Calculated properties

Ga3SbSe2Br2 (Imm2) was studied in a calculation of effective masses (r2SCAN on HSE06+D3's structure, without spin-orbit coupling), where its ⟨m_h*⟩ equals 0.32 mₑ, its electron density-of-states effective mass equals 0.33 mₑ, its electron effective mass in the lightest direction equals 0.18 mₑ, its electron effective mass in the heaviest direction equals 0.62 mₑ, its energy of the next band above the CBM at the same k-point, relative to the CBM equals 0.93 eV and its hole density-of-states effective mass equals 1.19 mₑ. Ga2InN3 (Cmc21) was studied in a calculation of effective masses (r2SCAN on HSE06's structure, without spin-orbit coupling), where its ⟨m_h*⟩ equals 1.52 mₑ, its electron density-of-states effective mass equals 0.14 mₑ, its electron effective mass in the lightest direction equals 0.14 mₑ, its electron effective mass in the heaviest direction equals 0.15 mₑ, its energy of the next band above the CBM at the same k-point, relative to the CBM equals 2.69 eV and its hole density-of-states effective mass equals 2.39 mₑ.